First-principles data

Within RPBE//rev-vdW-DF2, RhCl on the (111) surface of rhodium precovered with 2.0 CN species per nm² (in-plane cell area 1.01 nm²) (remark: the same calculation in rev-vdW-DF2 missed its lab check on clean surfaces) is found to have an E$_f$ [reference phases: Rh(s), HCl(g), H$_2$(g)] of -0.64 eV and a change in adsorbate binding energy from the clean surface (positive = weakened, negative = strengthened) of -1.18 eV.
Within HSE06 on r²SCAN+rVV10 geometries, monoclinic (P21/c) Hf0.5Zr0.5O2 with Dy on 6.25% of the cation sites and compensating vacancies on 1.56% of the O sites (stress-free, one quasi-random Hf15Zr15Dy2O63 cell) (remark: not checked against measurements; 4f levels left out) is found to have a calculated energy band gap (counting any defect levels) of 5.3 eV.
Within LAK + Landauer transport, the L12 Al3Sc(111) / 4 atomic planes of rock-salt TiN(001) / L12 Al3Sc(111) junction (stack order bottom-up, domain matching of 3:10:3 surface cells, strains within 2.3%, close-packed directions coincident, electrodes aligned) (remark: the same calculation in r2SCAN missed its lab check on sharp joins of pure metals; an idealized interface) is found to have a Sharvin-corrected specific resistance of 4.76 fΩ m², a R̄ of 72.1 % and a specific Landauer conductance (per unit area) of 0.1513 ×10¹⁵ S/m².
gaseous SiCl2(NH2)2 (name: diaminodichlorosilane) was studied in ωB97X-D3(BJ), where its Si–Cl interatomic distance (central atom to ligand) equals 2.053 angstrom, its Si–N interatomic distance (central atom to ligand) equals 1.691 angstrom, its θ(Cl–Si–Cl) equals 106 °, its minimum Cl-Si-N angle equals 105 °, its largest angle subtended at Si by Cl and N equals 116 ° and its θ(N–Si–N) equals 109 °.